Simulation summary

r2SCAN+rVV10 run on amorphous ZnSnO3, one Ne atom, at one cell's lowest site, centred 2.44 Å from the nearest atom of the undisturbed glass, closest contact Ne to O 2.53 Å, at rest (remark: a learned potential made the glass; the energy may include a settling of the glass) finished: Bader charge of Ne = -0.05 e, largest displacement of an atom of the glass = 0.42 Å, strain energy of the glass = 0.07 eV
r2SCAN+rVV10 run on MgAl2O4 in the amorphous state, one Ne atom, at one cell's bottleneck, in a ring of 2 Al, 2 Mg and 4 O atoms, centred 1.2 Å from the nearest atom of the undisturbed glass, closest contact Ne to Mg 1.93 Å, at the transition state (remark: a learned potential made the glass; bonds of the glass change) finished: Bader charge of Ne = -0.07 e, largest displacement of an atom of the glass = 1.35 Å, strain energy of the glass = 1.00 eV, strain energy that stays once the gas is removed = 0.26 eV